{"compound": "beta-magnesium orthosilicate", "system": "In substituting for Si, 1 of 4 replaced", "method": "r²SCAN+D3(BJ)-ATM", "total spin moment per cell [μ_B]": 1, "maximum atom-resolved spin moment [μ_B]": 0.589}
{"compound": "WRuNi2", "space_group": "I-4m2", "system": "(100) surface, 3.7 Å thin film", "method": "DFT (PBEsol)", "electron work function [eV]": 4.97}
{"compound": "LaNdAl2O2Se4", "space_group": "Cm", "method": "DFT (PBEsol)", "formation energy [eV/atom]": -2.05}
{"compound": "Ti3VRu2Si4", "space_group": "Amm2", "method": "DFT (r2SCAN)", "formation energy [eV/atom]": -0.75}